DFT results

At the vdW-DF2 level, ordered Mg0.25Zn0.75O [P-43m] shows an electron effective mass of 0.22 m_0.